formula & space group & theory & remark & ΔE (vs. Imma phase) [meV/atom] \\
\hline
tetragonal barium lead oxide & - & DFT (PBEsol) & - & 1.85 \\
orthorhombic dicadmium stannate & - & SevenNet-l3i5 (machine-learned potential) & - & 1.00 \\
MgGa$_2$O$_4$ (magnesium gallium oxide) & R3m & DFT (PBEsol) & doubtful: it includes the strain energy of another functional's geometry & 21.25 \\